Calculated properties

Formula	Case	Theory	Remark	Result
hydroxylated monoclinic HfO2(-111), with 2.3 terminal OH and 2.3 bridging OH per nm²	reaction [C6H5N]H* + Ru(EtCp)2 → [C6H5N]Ru(EtCp)* + EtCpH (Ru(EtCp)2 = bis(ethylcyclopentadienyl)ruthenium) at a full inhibitor layer of aniline (bound by aniline + OH* → C6H6N* + H2O; 4.6 per nm²), 1.31 nm² cell, gas at 10 Pa	transition-state theory on rev-vdW-DF2//r2SCAN+rVV10	not checked against measurements; from a constrained structure, not a true saddle; with estimated vibrations	Arrhenius activation energy of the reaction from the adsorbed state at 250 °C 10.45 eV; log k (base 10, k in s⁻¹) for the surface reaction from the adsorbed state at 250 °C -87.5; lg of the reactive collision probability at the surface at 250 °C -101.5
Cl-covered α-cristobalite SiO2(101) (Cl coverage 4.9 nm⁻²)	RuO4 adsorbed, supercell area 1.63 nm², p_gas = 10 Pa	transition-state theory on r2SCAN+rVV10	not checked against measurements	log10(equilibrium coverage) of the molecularly adsorbed species at 250 °C, as a fraction of sites and with reactions neglected -8.1
TiN(111), with a full layer of NH in the places of the next N	reaction N-H* + MoF6 → N-MoF5* + HF, 0.93 nm² cell, gas at 10 Pa	transition-state theory on optB88-vdW//r2SCAN+rVV10	r2SCAN+rVV10 missed its lab check on sticking probabilities	base-10 logarithm of the reverse rate coefficient in s⁻¹ at 250 °C -3.3; lg of the reactive collision probability at the surface at 250 °C -3.9